Simulation summary

When CsRbPb₂I₆ (Pmn2₁) is calculated with r2SCANh+SOC (remark: doubtful: it includes the strain energy of another functional's geometry), the mixing energy relative to CsPbI₃ and RbPbI₃ in the Pnma structure is -0.324 meV atom⁻¹.